First-principles data

r2SCAN+rVV10 run on Cl7 Cs3 Sb1 in P4/mbm, #127 finished: Sb-projected spin moment magnitude from a calculation with spin-orbit coupling = 0.18 μB
r²SCAN run on Al5 Ni2 Zr4 in P2/m, #10 finished: volume per atom = 18 Å³ per atom
r2SCAN+rVV10 run on BaAgPS4 in I-4 finished: enthalpy of formation = -0.9 eV per atom
r²SCAN run on C8 K1 O8 Y1 in P4/mcc, #124 finished: Bader volume averaged over K sites = 19.8 Å³, Bader volume averaged over Y sites = 12.3 Å³, Bader volume averaged over C sites = 7.3 Å³, Bader volume averaged over O sites = 15.8 Å³
r2SCAN shifted to the HSE06 gap run on Ba3DyRhO6 in R-3c finished: RI at 589 nm (polarization ⊥ c) = 2.12, refractive index n in the crystallographic c direction at λ = 589 nm = 2.24
r²SCAN run on BaNiSbH2 in P63/mmc finished: mean Bader charge on barium atoms = 1.35 e, mean Bader charge on nickel atoms = -0.04 e, mean Bader charge on antimony atoms = -0.48 e, mean Bader charge on hydrogen atoms = -0.41 e
r2SCAN+rVV10 run on Br6 K4 Mg1 in R-3c, #167 finished: enthalpy of formation = -1.9 eV per atom
r²SCAN run on As2 Mn3 Ni3 P1 in P-62m, #189 finished: unscreened plasma frequency = 2.61 eV, √⟨v_F²⟩ = 3.10 ×10⁵ m/s, ρλ = 23.6 ×10⁻¹⁶ Ω m², lowest free-carrier plasma energy = 1.91 eV, Drude plasma energy (maximum over directions) = 3.63 eV, ρλ along the most favorable axis = 12.9 ×10⁻¹⁶ Ω m²
r2SCAN+rVV10 run on Ac2 O1 Te2 in Ibam, #72 finished: energy above hull (E_hull) = 21 meV/atom, cohesive energy = 5.71 eV per atom, ρ_calc = 7.84 g/cc, energy of formation including the spin-orbit interaction = -2.593 eV per atom
r²SCAN run on Co1 Pd1 Sc2 in P4/mmm, #123 finished: net spin moment = 0.2 μB/atom
r2SCAN+rVV10 run on Ca2 Sb4 Sc3 in P21/c, #14 finished: enthalpy of formation = -1.2 eV per atom
r2SCAN+rVV10 run on KCmSe2 in R-3m finished: effective mass of electrons = 0.83 mₑ
r²SCAN run on Ga2 Y3 Zn4 in C2/m, #12 finished: electron occupation of the 4d subshell per yttrium atom = 2.4, normalized first moment of the occupied Y 4d projected density of states about E_F = -2.05 eV, electron occupation of the 3d subshell per zinc atom = 9.9, normalized first moment of the occupied Zn 3d projected density of states about E_F = -7.38 eV, electron occupation of the 4s subshell per gallium atom = 1.3, normalized first moment of the occupied Ga 4s projected density of states about E_F = -6.61 eV
r2SCAN+rVV10 run on La8P3NTe4 in R-3m finished: electron occupation of the 2p subshell per nitrogen atom = 4.0, normalized first moment of the occupied N 2p projected density of states about E_F = -2.64 eV, electron occupation of the 5s subshell per tellurium atom = 1.6, normalized first moment of the occupied Te 5s projected density of states about E_F = -11.65 eV, electron occupation of the 5p subshell per tellurium atom = 4.4, normalized first moment of the occupied Te 5p projected density of states about E_F = -3.33 eV
r²SCAN run on Ge2 Na6 S7 in C2/c, #15 finished: 46 component of the elastic stiffness tensor in Voigt notation = -3.1 GPa
r²SCAN run on O12 Ra3 Sr1 W2 Zn2 in R3m, #160 finished: energy above hull (E_hull) = 31 meV/atom, cohesive energy = 5.58 eV per atom, ρ_calc = 8.85 g/cc, energy of formation including the spin-orbit interaction = -2.614 eV per atom